DFT results

ZrCuGa [P6̄m2] was studied in SCAN, where its formation energy equals -0.58 eV/atom.

Within r²SCAN, Au4Al3 [I4/mmm] is found to have a formation energy of -0.36 eV/atom.

Rb2K3NaF6 [C2] was studied in r²SCAN, where its formation energy equals -2.83 eV/atom.

MgCd4TeS4 [Imm2] was studied in GGA-PBEsol, where its formation energy equals -0.70 eV/atom.